First-principles data

r²SCAN predicts that WMoPt₂ (P4/mmm, No. 123) has a (ρλ)_ab of 11.27 10⁻¹⁶ Ω m², a ρ0 × λ (∥ c) of 9.703 10⁻¹⁶ Ω m² and a ΔE relative to Pmm2 of 72.17 meV atom⁻¹.

optB88-vdW predicts that WPtCu (P6̄m2, No. 187) has a (ρλ)_ab of 16.09 10⁻¹⁶ Ω m² and a ρ0 × λ (∥ c) of 7.563 10⁻¹⁶ Ω m².

PBEsol predicts that SrZnSn (P6₃/mmc, No. 194) has a (ρλ)_ab of 75.59 10⁻¹⁶ Ω m², a ρ0 × λ (∥ c) of 152.3 10⁻¹⁶ Ω m², a Hill-averaged Poisson ratio of 0.204, a longitudinal wave speed cL in a polycrystal of 3.897 km/s, an aggregate shear-wave velocity VS of 2.376 km/s and an elastic-constant Debye temperature TD of 260.1 K.

r²SCAN predicts that MgPdGa (P6̄m2, No. 187) has a (ρλ)_ab of 10.22 10⁻¹⁶ Ω m² and a ρ0 × λ (∥ c) of 20.01 10⁻¹⁶ Ω m².

r²SCAN predicts that MgTi2Zn (P4mm) (on the lattice of MgSc2Zn) has a (ρλ)_ab of 18.11 10⁻¹⁶ Ω m² and a ρ0 × λ (∥ c) of 13.95 10⁻¹⁶ Ω m².

PBEsol predicts that CaRuAl₂ (P4/mmm, No. 123) (in the unit cell of CaRuGa₂) has a (ρλ)_ab of 15.62 10⁻¹⁶ Ω m² and a ρ0 × λ (∥ c) of 22.18 10⁻¹⁶ Ω m².

AM05 gives AgCd (P4/mmm, No. 123) a (ρλ)_ab of 8.780 10⁻¹⁶ Ω m² and a ρ0 × λ (∥ c) of 8.858 10⁻¹⁶ Ω m².

r²SCAN gives ScTiAuGa (P4mm, No. 99) (in the unit cell of ScTiIrGa) a (ρλ)_ab of 10.21 10⁻¹⁶ Ω m² and a ρ0 × λ (∥ c) of 18.52 10⁻¹⁶ Ω m².

r²SCAN predicts that BaPtSb (P6̄m2, No. 187) has a (ρλ)_ab of 13.44 10⁻¹⁶ Ω m² and a ρ0 × λ (∥ c) of 66.30 10⁻¹⁶ Ω m².

r²SCAN gives ScPdGa (P6̄m2, No. 187) a (ρλ)_ab of 14.87 10⁻¹⁶ Ω m² and a ρ0 × λ (∥ c) of 9.202 10⁻¹⁶ Ω m².

r2SCAN+SOC gives body-centered tetragonal In a (ρλ)_ab of 7.625 10⁻¹⁶ Ω m² and a ρ0 × λ (∥ c) of 7.296 10⁻¹⁶ Ω m².

r2SCAN+D3(BJ)-ATM predicts that cubic ReO₃ (uniaxially strained by +1% along [111]) has a (ρλ)_ab of 13.13 10⁻¹⁶ Ω m², a ρ0 × λ (∥ c) of 12.79 10⁻¹⁶ Ω m², a strain energy per atom of 0.840 meV atom⁻¹ and a uniaxial tensile stress (negative in compression) of 2.056 GPa.

WC gives AgCu (R3̄m, No. 166) (in the unit cell of PtCu) a (ρλ)_ab of 7.378 10⁻¹⁶ Ω m² and a ρ0 × λ (∥ c) of 7.632 10⁻¹⁶ Ω m².

PBEsol gives BaYPd2P2 (P-3m1) a (ρλ)_ab of 17.22 10⁻¹⁶ Ω m², a ρ0 × λ (∥ c) of 852.1 10⁻¹⁶ Ω m², a Hill-averaged Poisson ratio of 0.312, a longitudinal wave speed cL in a polycrystal of 4.774 km/s, an aggregate shear-wave velocity VS of 2.494 km/s and an elastic-constant Debye temperature TD of 302.1 K.

PBEsol gives AgYZn4 (P6/mmm) a (ρλ)_ab of 11.34 10⁻¹⁶ Ω m², a ρ0 × λ (∥ c) of 12.72 10⁻¹⁶ Ω m², a Hill-averaged Poisson ratio of 0.310, a longitudinal wave speed cL in a polycrystal of 4.347 km/s, an aggregate shear-wave velocity VS of 2.282 km/s and an elastic-constant Debye temperature TD of 295.4 K.

r²SCAN gives LaZr₃ (P6̄m2, No. 187) a (ρλ)_ab of 13.62 10⁻¹⁶ Ω m² and a ρ0 × λ (∥ c) of 20.85 10⁻¹⁶ Ω m².